- IrTa [Pmma], Bi substituting for Ir (site 2 of 2), 1/12 substitution: HSE06 (remark: doubtful: it includes the strain energy of another functional's geometry) substitution energy 3.30 eV
- tetragonal ordered Ge0.125Si0.875 [P-4m2, #115], bismuth atom occupying a germanium lattice site (Bi_Ge), 1 in 4: r2SCAN+SOC substitution energy 1.87 eV
- A15 chromium, substitutional sodium atom (Na_Cr) (12-fold site), 1 in 32: optB88-vdW (remark: doubtful: it includes the strain energy of another functional's geometry) substitution energy 4.72 eV
- trigonal MgZn7S7Se [P3m1, #156], nitrogen atom occupying a sulfur lattice site (N_S) (site 6 of 7), 1 in 21: r²SCAN substitution energy 3.72 eV
- CaHSBr [P63mc], Cl substituting for Br, 1 in 18: GGA-PBEsol substitution energy -0.31 eV
- hexagonal TaNi3 [P6_3/mmc, #194], molybdenum atom occupying a tantalum lattice site (Mo_Ta), 1 in 6: r²SCAN substitution energy 1.30 eV
- rhombohedral Y8BTe4Se3 [R-3m, #166], iodine atom occupying a tellurium lattice site (I_Te) (site 1 of 2), 1 in 8: vdW-DF3-opt2 (remark: doubtful: it includes the strain energy of another functional's geometry) substitution energy 0.19 eV
- orthorhombic In4N2AsSb [Pmm2, #25], phosphorus atom occupying an arsenic lattice site (P_As), 1 in 4: HSE06 (remark: doubtful: it includes the strain energy of another functional's geometry) substitution energy -0.15 eV
- orthorhombic ordered Ge0.5Si4.5C [Pmm2, #25], lead atom occupying a silicon lattice site (Pb_Si) (site 2 of 9), 1 in 36: HSE06 substitution energy 2.30 eV
- orthorhombic CaZnHf2N4 [Cmcm, #63], lutetium atom occupying a calcium lattice site (Lu_Ca), 1 in 4: r2SCAN+D3(BJ) substitution energy -0.43 eV
- cubic TiNi7 [Fm-3m, #225], manganese atom occupying a titanium lattice site (Mn_Ti), 1 in 4: r²SCAN substitution energy 0.65 eV
- tetragonal RhPtCu6 [P4/mmm, #123], nickel atom occupying a rhodium lattice site (Ni_Rh), 1 in 4: PET-OMat-S (machine-learned potential) substitution energy -0.07 eV
- tetragonal Zr3GeO8 [I-42m, #121], lithium atom occupying a zirconium lattice site (Li_Zr) (8-fold site), 1 in 6: MACE-MPA-0 (machine-learned potential) substitution energy 10.75 eV
- rhombohedral K3LaBr6 [R-3, #148], sodium atom occupying a potassium lattice site (Na_K) (site 1 of 2), 1 in 12: r2SCAN+rVV10 substitution energy 0.46 eV
- In2Ga2PAs3 [Amm2], Ti substituting for In, 1 in 8: HSE06 substitution energy -0.24 eV
- tetragonal MnFeCo2Ni4 [P4/mmm, #123], platinum atom occupying a cobalt lattice site (Pt_Co) (next to 4 Mn and 8 Ni), 1 in 8: r²SCAN substitution energy -0.80 eV
- monoclinic In2Ga3P3As2 [Cm, #8], cadmium atom occupying a gallium lattice site (Cd_Ga) (site 2 of 3), 1 in 9: HSE06 (remark: doubtful) substitution energy 1.28 eV
- monoclinic barium iridate [C2/c, #15], scandium atom occupying a barium lattice site (Sc_Ba) (10-fold site), 1 in 6: SevenNet-0 (machine-learned potential) substitution energy -0.88 eV
- L10 NiPt [P4/mmm], Ti substituting for Pt, 1 in 16: r²SCAN substitution energy -1.76 eV
- orthorhombic BaCo2S3 [Cmcm, #63], arsenic atom occupying a sulfur lattice site (As_S) (4-fold site), 1 in 12: MACE-MPA-0 (machine-learned potential) substitution energy 0.59 eV
- tetragonal ScZrTe [P4/nmm, #129], hafnium atom occupying a scandium lattice site (Hf_Sc), 1 in 8: r²SCAN substitution energy 1.15 eV
- α-PbO2-type tin dioxide [Pbcn, #60], calcium atom occupying a tin lattice site (Ca_Sn), 1 in 8: r²SCAN substitution energy 1.97 eV
- Ba3SrNb2O9 [P-3m1], Si substituting for O (6-fold site), 1 in 18: GGA-PBEsol substitution energy 8.22 eV
- beta-bismuth tantalate, zinc atom occupying a bismuth lattice site (Zn_Bi) (site 2 of 2), 1 in 4: HSE06 (remark: doubtful: it includes the strain energy of another functional's geometry) substitution energy 1.97 eV